Simulation summary

Within SevenNet-0 (machine-learned potential), V₄CN₃ (Cmmm) (remark: doubtful: it relaxed to a cell whose proportions differ from the given one's by over 8%) is found to have a lowest optical phonon at the zone centre (negative if imaginary) of -153.5 cm⁻¹.

Within MACE-MPA-0 (machine-learned potential), WHfO₄ (Cmmm) (remark: doubtful: it relaxed to a cell whose proportions differ from the given one's by over 8%) is found to have a lowest optical phonon at the zone centre (negative if imaginary) of -186.3 cm⁻¹.

Within GFN1-xTB (tight binding), GaB₃N₂As₂ (Pmm2) (remark: doubtful: it relaxed to a cell whose proportions differ from the given one's by over 8%) is found to have a lowest optical phonon at the zone centre (negative if imaginary) of -337.0 cm⁻¹.

In₂AlAsSb₂ (P3m1) (at 6 GPa) was studied in DFT (PBEsol), where its lowest optical phonon at the zone centre (negative if imaginary) equals 16.28 cm⁻¹.

Within GFN1-xTB (tight binding), 4H-Ge (P63/mmc) is found to have a lowest optical phonon at the zone centre (negative if imaginary) of 41.64 cm⁻¹.

AuCuSn₂ (P3̄m1) was studied in DFT (PBEsol), where its lowest optical phonon at the zone centre (negative if imaginary) equals 84.05 cm⁻¹.

Within PET-OMat-S (machine-learned potential), Mg₃NiC₄ (Immm) is found to have a lowest optical phonon at the zone centre (negative if imaginary) of 151.3 cm⁻¹.

Within SevenNet-0 (machine-learned potential), hexagonal molybdenum phosphide (-2.4% uniaxial strain along [0001]) is found to have a lowest optical phonon at the zone centre (negative if imaginary) of 284.6 cm⁻¹.

Within PET-OMat-S (machine-learned potential), Ti₃CN (R3̄) is found to have a lowest optical phonon at the zone centre (negative if imaginary) of 204.7 cm⁻¹.

Within Stillinger-Weber (force field), ordered ZnSe₀.₅Te₀.₅ (P3m1) (+4.5% shear strain between [1-100] and [0001]) is found to have a lowest optical phonon at the zone centre (negative if imaginary) of 75.58 cm⁻¹.

Within RPBE, ordered Sn₀.₅Si₀.₅O₂ (Cmmm) (+2.4% biaxial strain in the (010) plane) is found to have a lowest optical phonon at the zone centre (negative if imaginary) of 145.8 cm⁻¹.

Within PET-OMat-S+D3(BJ) (machine-learned potential), Sb2STe2 (R3m) (at 3 GPa) is found to have a lowest optical phonon at the zone centre (negative if imaginary) of 60.22 cm⁻¹.

ordered Ge₀.₂₅Si₀.₇₅ (Pmn2₁) (+3% biaxial strain in the (010) plane) was studied in DFT (PBEsol), where its lowest optical phonon at the zone centre (negative if imaginary) equals 95.43 cm⁻¹.

Within DFT (PBE), hcp copper (+2.4% biaxial strain in the (11-20) plane, other dimensions held) is found to have a lowest optical phonon at the zone centre (negative if imaginary) of 99.30 cm⁻¹.

Cd₅S₂SeTe₂ (R3m) (-2.25% uniaxial strain along [0001], other dimensions held) was studied in DFT (r2SCAN), where its lowest optical phonon at the zone centre (negative if imaginary) equals 19.77 cm⁻¹.

A sheet of C (-1.2% biaxial strain in its plane) was studied in SevenNet-0 (machine-learned potential), where its lowest optical phonon at the zone centre (negative if imaginary) equals 848.2 cm⁻¹.

4H-silver (P6₃/mmc) was studied in DFT (PBEsol), where its lowest optical phonon at the zone centre (negative if imaginary) equals 52.90 cm⁻¹.

Li9P2N (R-3m) (-3% biaxial strain in the (10-10) plane) was studied in DFT (PBEsol), where its lowest optical phonon at the zone centre (negative if imaginary) equals -116.0 cm⁻¹, its mean electronic relative permittivity equals 5.779 and its long-wavelength refractive index (mean over directions) equals 2.404.

Within DFT (PBEsol), defect chalcopyrite zinc thiogallate is found to have a lowest optical phonon at the zone centre (negative if imaginary) of 104.2 cm⁻¹, a mean electronic relative permittivity of 6.255, a long-wavelength refractive index (mean over directions) of 2.501 and a birefringence (extraordinary less ordinary index) of 0.024.

anatase-type zirconia (-1% biaxial strain in the (001) plane) was studied in DFT (PBEsol), where its lowest optical phonon at the zone centre (negative if imaginary) equals 109.9 cm⁻¹, its mean electronic relative permittivity equals 4.466, its long-wavelength refractive index (mean over directions) equals 2.113 and its birefringence (extraordinary less ordinary index) equals -0.051. Measurements on unstrained ZrO2 (baddeleyite, P21/c) find a size of the birefringence of 0.07 (single crystal, at 589 nm). Measurements on unstrained ZrO2 (phase not stated) find an electronic permittivity of 4.8 (refractive index squared) and a refractive index of 2.1 (at 633 nm).

Within DFT (PBEsol), magnesium acetylide (C2/c) is found to have a lowest optical phonon at the zone centre (negative if imaginary) of 106.8 cm⁻¹.

Within PET-OMAD-S (machine-learned potential), α-germanium telluride (+2.25% biaxial strain in the (0001) plane) is found to have a lowest optical phonon at the zone centre (negative if imaginary) of 28.15 cm⁻¹.

rhombohedral antimony (R3̄m) was studied in DFT (PBEsol), where its lowest optical phonon at the zone centre (negative if imaginary) equals 88.84 cm⁻¹.

CuAu-type copper indium sulfide (-2% uniaxial strain along [100]) was studied in DFT (PBEsol), where its lowest optical phonon at the zone centre (negative if imaginary) equals 58.28 cm⁻¹.

ZrPCl (P4̄m2) was studied in MACE-MPA-0 (machine-learned potential), where its lowest optical phonon at the zone centre (negative if imaginary) equals -67.36 cm⁻¹.

ordered Ge₀.₇₅Si₀.₂₅ (R3m) (-1.2% biaxial strain in the (11-20) plane) was studied in Tersoff (force field), where its lowest optical phonon at the zone centre (negative if imaginary) equals 117.6 cm⁻¹.

HfSSe (P3m1) (+1.5% biaxial strain in the (0001) plane) was studied in DFT-LDA, where its lowest optical phonon at the zone centre (negative if imaginary) equals 110.0 cm⁻¹.

CaMg₄Sc (P6̄m2) was studied in PET-OMat-S (machine-learned potential), where its lowest optical phonon at the zone centre (negative if imaginary) equals 80.97 cm⁻¹.

Mg₃SiTe (Pmmm) was studied in DFT-LDA, where its lowest optical phonon at the zone centre (negative if imaginary) equals -151.9 cm⁻¹.

Al₂NP (P3m1) (at 15 GPa) was studied in PBE+D3, where its lowest optical phonon at the zone centre (negative if imaginary) equals 137.6 cm⁻¹.

InAl₂AsSb₂ (Cm) was studied in DFT (PBEsol), where its lowest optical phonon at the zone centre (negative if imaginary) equals 47.91 cm⁻¹.

Within DFT (PBEsol), MnAuSb (F4̄3m) (remark: not the ground state) is found to have a lowest optical phonon at the zone centre (negative if imaginary) of 129.5 cm⁻¹.